dimanganese boride in #140, no spin by DFT-PBE → density 7.63 g/cm³, cohesive energy 5.07 eV/atom, states at Fermi level 0.77 per eV per atom; vs expt.: Mn2B (tetragonal, I4/mcm): density = 7.2 g/cm³ (298 K)
HfZrTe2O8 in P21 by DFT-HSE06 → calculated band gap 4.76 eV